Computed values

Task: estimate the HSE06 on r2SCAN geometries result for an O atom (bonded to 2 In and 1 Ga; 2.74 Å from the defect) at interstitial H (charge -1; as H on metal; nearest metals In at 1.8 Å, In at 2.1 Å, Zn at 2.9 Å, In at 3.4 Å and In at 3.5 Å) in low-density amorphous InGaZnO4 (5.53 g/cm³) (remark: such values missed their lab check; a learned potential made the glass; usually not the lowest form at this charge).
Answer: NQCC C_Q for ¹⁷O 4.55 MHz